Computed values

[PBEsol] PbZnTe2 [R-3m], on the lattice of PbCdTe2: density of states within about 0.2 eV of the Fermi level = 0.179 states/eV per atom, mean Fermi velocity = 5.293 10⁵ m/s
[PBEsol] NbRuO4 [Cmmm], +1% biaxial strain in the (010) plane: density of states within about 0.2 eV of the Fermi level = 0.699 states/eV per atom, energy relative to the unstrained cell = 4.088 meV/atom, mean in-plane stress, positive in tension = 6.215 GPa
[PBE+D3(BJ)] ReSSe [P63mc]: density of states within about 0.2 eV of the Fermi level = 0.714 states/eV per atom, shear modulus (Hill average) = 36.43 GPa, Young's modulus (Hill average) = 90.00 GPa, elastic constant C11 = 151.9 GPa, elastic constant C12 = 6.67 GPa, elastic constant C13 = 36.29 GPa
[r2SCAN+rVV10] orthorhombic NbV₂Si₆ [C222]: density of states within about 0.2 eV of the Fermi level = 0.482 states/eV per atom